According to r²SCAN, LaCu2Sb2Se2O4 (Fmmm, #69) (remark: doubtful: the average over energy may be far from the value at the Fermi level itself, and can even change the other way) has a DOS within ~0.4 eV of EF of 0.251 states/eV per atom.
According to rev-vdW-DF2, Hf3Ti2Sb3 (P63/mcm, #193) has a DOS within ~0.4 eV of EF of 0.837 states/eV per atom.
According to r²SCAN, CaAlF6 (Fm-3m, #225) has a DOS within ~0.4 eV of EF of 1.057 states/eV per atom.
According to vdW-DF-C09, Ta at the Ca position (TaCa) (16-fold site) in Ca3Pt2Ga9 (C2/m, #12) (sublattice concentration 1/6) has a DOS within ~0.4 eV of EF of 0.312 states/eV per atom.
At the HSE12 level, Nb5Ge3 (Fmmm, #69) shows a DOS within ~0.4 eV of EF of 0.310 states/eV per atom.
According to PBEsol, a neutral vacant Rh site (VRh) in La2Rh3Ge (P63/mmc, #194) (36-atom supercell) has a DOS within ~0.4 eV of EF of 0.667 states/eV per atom.
At the r²SCAN level, Al substituting for Pt in LuPtAs (P63/mmc) (1 in 12) shows a DOS within ~0.4 eV of EF of 0.244 states/eV per atom.
According to r²SCAN, Cd substituting for Ag in YRhAuAg (Pmmm) (1 in 8) has a DOS within ~0.4 eV of EF of 0.299 states/eV per atom.